Simulation summary

Within r²SCAN, barium strontium silver arsenide (BaSrAg$_2$As$_2$) (P$\bar{3}$m1) is found to have a bulk modulus B$_0$ of 53 GPa.
Within HSE, the Be-Ta compound BeTa (Cmcm) is found to have a calculated band-gap energy of 0.0 eV.
Pb6MgSe7 (I4/mmm) was studied in GGA-PBEsol, where its softest optical mode frequency at q = 0 (negative if unstable) equals -82.94 1/cm.
Within MACE-MPA-0 (machine-learned potential), RbTlTeSe$_4$ (Cm) is found to have a heat of formation of -0.4 eV/atom.
Within GGA-PBEsol, ordered Mg$_{0.75}$Zn$_{0.25}$O (R$\bar{3}$m) (-0.8% uniaxial strain along [1-100]) is found to have a cell volume per atom of 9 Å³/atom.
Within GGA-PBEsol, MgIrZn (Imma) is found to have a cell volume per atom of 16 Å³/atom.
Within GGA-PBEsol, Cd2AlBiO6 (R3) (on the lattice of Mg2AlBiO6) is found to have a calculated lowest direct band-gap energy E$_{dir}$ of 0.923 eV.
BaSrCrTaO$_6$ (F$\bar{4}$3m) (at 6 GPa) was studied in HSE (remark: not the ground state), where its calculated band-gap energy equals 3.6 eV.
the La-Zr compound LaZr$_3$ (P$\bar{6}$m2) was studied in PET-OMat-S (machine-learned potential), where its cell volume per atom equals 26 Å³/atom.
CsRbHfBr4I2 (Cm) was studied in r²SCAN, where its heat of formation equals -1.9 eV/atom.
Within HSE03, Mn2FePb (F-43m) (remark: not the ground state) is found to have a calculated band-gap energy of 0.0 eV.
RbSbO$_2$ (C2/c) was studied in HSE, where its calculated band-gap energy equals 3.2 eV.